vdW-DF-C09 run on Fe2RhAu, (100) film, about 8 Å thick ({110} on the underlying tetragonal axes) finished: average DOS within approximately ±0.2 eV of the Fermi level = 1.030 states/eV per atom, near-EF spin polarization = -55.36 %, maximum local spin moment = 3.075 Bohr magnetons
HISS run on Pd5Ni(101) (P4/mmm, #123), 10.6 Å film finished: average DOS within approximately ±0.2 eV of the Fermi level = 0.261 states/eV per atom, near-EF spin polarization = -33.05 %, maximum local spin moment = 1.549 Bohr magnetons